DFT results

With HSE06 (partly with r²SCAN force constants) + T-matrix, we obtain for Bi on C's site in C in Fd-3m (charge +1) (remark: not checked against measurements; from a small supercell, whose images affect the defect strongly) a lowest resonant phonon-scattering frequency, sharp or broad, from the scattering phase shifts of 5.1 THz. Calculations on an F atom (bonded to Mo; F-Mo 1.81 Å) of intact adsorbed MoF6 on surface-fluorinated (-111)-oriented monoclinic HfO2 (fluorine areal density 18.3 nm⁻²) (surface concentration Γ = 0.76 nm⁻²) with r²SCAN ΔSCF on r²SCAN+rVV10 geometries (remark: not checked against measurements; the surface is metastable, as it has a lower form; a bond of the surface opens; less sure, as electrons probably drifted into a level that the hole pulls down) yield a F 1s core-electron binding energy shift (ΔCEBE) relative to F bound to Mo in an isolated MoF6 molecule of 0.44 eV and a final-state term of ΔBE(F 1s) vs. gas-phase MoF6 (reference F bonded to Mo) of -1.11 eV. With dielectric-dependent r²SCAN hybrid on r²SCAN geometries, we obtain for interstitial H at the perfect screw dislocation in SiC in F-43m (Burgers vector 1/2⟨110⟩, line along ⟨110⟩, core structure: glide set, reconstructed with a double period, one defect per 12.3 Å of line) (remark: the same calculation in r2SCAN missed its lab check in Si) a defect–dislocation binding energy for q = +1, positive for attraction of 2.19 eV. With HSE06 hybrid DFT, we obtain for O interstitial near the amorphous Al2O3/amorphous In3GaZn2O8 interface (2.9 Å into the amorphous Al2O3 from interface 2, bonded to 2 Al + 1 In at charge +2, bonded to 2 Al + 1 Zn at charge -2, Fermi level at the VBM of amorphous In3GaZn2O8, against O2 molecules) (remark: one site in one model; the defect moves or rebonds away from this site; not checked against measurements) a ΔH_f (q = +1) of 0.24 eV and a ΔH_f (q = 0) of 1.16 eV. Calculations on a C atom (bonded to H and 2 C, and to 2 Co of the surface) of intact adsorbed benzotriazole on bare Co(0001) (coverage 1.19 per nm²) with r²SCAN+rVV10 yield a C–H bond length of 1.10 Å, a r(C-C) of 1.44 Å, a shortest C–Co_surf bond distance of 2.19 Å, a distance from C to the farthest surface Co atom bonded to it of 2.35 Å and a Δz above the uppermost heavy atom of the adsorbate-free surface of 1.9 Å. With r2SCAN meta-GGA, we obtain for an As vacancy–O complex in the interface region of Al2O3 on the Ga-terminated (001) surface of GaAs (1.7 Å into the GaAs from interface 1, its upper cation-terminated (001) face against Al2O3) (remark: one site in one model; the same calculation in HSE06 missed its lab check) an energy of the +1/-1 transition level relative to the valence-band edge of GaAs of 0.71 eV. With HISS, we obtain for H interstitial near the amorphous ZrO2/amorphous Al2O3 interface (distance to interface 2 = 4.2 Å, in a-ZrO2, CN(O) = 1 at q = +1, CN(Zr) = 2 at q = -2, E_F - E_VBM(a-ZrO2) = 0, μ referenced to H2 molecules) (remark: one site in one model; not checked against measurements) a ΔH_f (q = +1) of -3.62 eV, a ΔH_f (q = -1) of 4.65 eV and a ΔH_f (q = -2) of 10.17 eV. With r2SCAN meta-GGA, we obtain for a regular As-As bond near the Al2O3/As-terminated In0.5Ga0.5As(001) interface (1.2 Å into the In0.5Ga0.5As from interface 1, the upper As-terminated (001) face of In0.5Ga0.5As against Al2O3, total charge 0, reaction: among the atoms of As-As + NH3, a step that breaks As-Al, O-Al and N-H and forms As-H) (remark: one path at one site in one model; a more direct path may be much lower; not checked against measurements) an energy of the transition state with respect to the neutral site plus free NH3 of 0.96 eV. Calculations on CH3OH* dissociation to CH3O* + H* on O/Ru(10-15) with 8.9 O atoms/nm² (slab cell with a surface area of 1.35 nm²) with RPBE//rev-vdW-DF2 (remark: not checked against measurements; the layer rearranges into a higher form than its reference, and a lower one may exist; the search may have missed a lower arrangement of the layer) yield a reaction energy with each species adsorbed separately of 0.44 eV. With PBEsol ΔSCF on HSE06 geometries, we obtain for a Si atom (bonded to 3 O at 1.65 to 1.70 Å and 1 Si at 2.36 Å; 1.3 Å from the defect's centre; 1.5 Å into the amorphous SiO2 from the interface) at an O vacancy (charge -2; 0.4 Å into the amorphous SiO2 from the interface) in a stack of SiO2 with an underlying Si3N4 layer (remark: atoms' shifts narrowly missed their lab check; one small model of the interface; the carrier is trapped on other atoms nearby; the frozen core made Si's shifts 12% too large in test molecules) a XPS binding-energy shift of Si 2p from the same atom's defect-free value of -2.33 eV, an initial-state part of the defect-induced Si 2p BE shift (same atom, with vs. without the defect) of -1.60 eV and a core-hole screening contribution to the Si 2p shift with respect to the same atom in the absence of the defect of -0.73 eV. With harmonic transition-state theory on optB88-vdW//rev-vdW-DF2, we obtain for the reaction SiH2Cl2* → SiH2Cl* + Cl* on Si-terminated PtSi(011) (axes b < a < c) precovered with 4.4 PF3 per nm² (1.58 nm² cell) (remark: the same calculation in rev-vdW-DF2 missed its lab check on clean surfaces' barriers; the layer has a lower arrangement that the search missed; the surface itself rearranges; the layer rearranges into a higher form than its reference, and a lower one may exist; the search may have missed a lower arrangement of the layer) a log₁₀ of the forward rate constant k_f (s⁻¹) at 200 °C of 4.9, a log₁₀ of the forward rate constant k_f (s⁻¹) at 300 °C of 6.1, a log₁₀ of the forward rate constant k_f (s⁻¹) at 400 °C of 6.9 and a log10 of the reactive sticking coefficient at 300 °C, neglecting site blocking by the layer of -6.8. With TASK, we obtain for the P_Si–H complex near the Si(001)/SiO2 interface (depth in Si = 7.8 Å, relative to interface 1) (remark: one site in one model; a metastable level in HSE06; the passivant doesn't stay bonded at the defect; the same calculation in HSE06 missed its lab check) a +2/+1 CTL with respect to the VBM of Si of 0.06 eV and a +1/0 CTL with respect to the VBM of Si of 0.05 eV. With r²SCAN+rVV10, we obtain for the reaction Zr(CH3COO)4* + 4 H* (on O) → Zr vacancy holding 4 H + Zr(CH3COO)4(g) at a top Zr atom (originally bonded to 6 O) on bare m-ZrO2(-111) surface (1.33 nm² slab cell) (remark: not checked against measurements; a state may be metastable) an E_des(etch product) of 5.26 eV. Calculations on near-interface N vacancy in HfO2/GaN(0001) (1.5 Å into the GaN from interface 1 (Ga-face (0001) GaN against HfO2), site bonded to 4 Ga) with r2SCAN meta-GGA (remark: one site in one model; the defect moves or rebonds away from this site; includes a wider rearrangement of the stack; the same calculation in HSE06 missed its lab check) yield an effective correlation energy U_eff at charge state +1 of 3.13 eV and an effective correlation energy U_eff at charge state 0 of -2.01 eV. With r²SCAN with semicore states, we obtain for a Zn atom (bonded to 4 O at 1.94 to 2.03 Å) in amorphous In-Zn oxide (In:Zn = 1:1) (defect-free, quenched sample 6) (remark: such values missed their lab check; a learned potential made the glass) a ⁶⁷Zn C_Q of 13.4 MHz. Calculations on wurtzite GaN co-doped with Ca (16.7% of cation sites) and Hf (16.7% of cation sites) ((0001) epitaxial film, +2% biaxial strain, alloy modeled by one Ga32Ca8Hf8N48 SQS, polarization reversal of 48 formula units along the lowest path found without constraints) with DFT-LDA (remark: not checked against measurements) yield a barrier height for polarization switching of 60.4 meV per formula unit.